## NaHgMnCl$_{6}$ [C2/c, No. 15]
r2SCAN+U+rVV10 results
DOS effective mass m$_{d}$* of the conduction band: 15 m0
N$_{C}$ (300 K): 1.5e+21 cm⁻³
CB1–CB2 separation within the CBM spin channel: 0.00 eV
m$_{h}$*: 18 m0
valence band DOS mass: 13 m0
N$_{V}$ (300 K): 1.2e+21 cm⁻³

## niobium pentafluoride [Pmc2$_{1}$, No. 26]
r2SCAN with spin–orbit coupling results
valence-band spin splitting: 4 meV
energy separation of the spin-split conduction bands: 0.00 meV

## Ba2LaPt4Sn3 [P-4m2]
DFT (r2SCAN) results
cell volume per atom: 25.6 Å³ per atom

## Sr$_{2}$CaBi$_{2}$ [P$\bar{3}$m1, No. 164]
r2SCAN+rVV10 results
cell volume per atom: 38.1 Å³ per atom

## YScCr2B8 [Pmc21]
DFT (r2SCAN) results
per-atom electron population of the occupied B(2p) states: 2.5
occupied B 2p band centre relative to E$_{F}$: -4.56 eV

## YRuSi2 [Pnma]
DFT (r2SCAN) results
Ru–Si nearest-neighbor distance: 2.35 Å
Y–Si nearest-neighbor distance: 2.96 Å

## Rb$_{2}$KHgF$_{6}$ [P$\bar{1}$, No. 2]
DFT (r2SCAN) results
EFG tensor eigenvalue V$_{zz}$ for Rb: -2.15 ×10²¹ V/m²
quadrupole asymmetry parameter for rubidium: 0.10
magnitude of e²qQ/h at the Rb site: 6.92 MHz
highest Rb NQR frequency: 3.47 MHz
EFG tensor eigenvalue V$_{zz}$ for K: -1.62 ×10²¹ V/m²
quadrupole asymmetry parameter for potassium: 0.60

## NbPd$_{7}$Pt$_{4}$ [P$\bar{1}$, No. 2]
DFT (r2SCAN) results
EFG tensor eigenvalue V$_{zz}$ for Nb: -6.01 ×10²¹ V/m²
quadrupole asymmetry parameter for niobium: 0.87
magnitude of e²qQ/h at the Nb site: 46.5 MHz
highest Nb NQR frequency: 7.24 MHz